At the hybrid DFT (HSE06) level, BaIr2Ni (R3m, #160) shows a volume of 22 Å³/atom.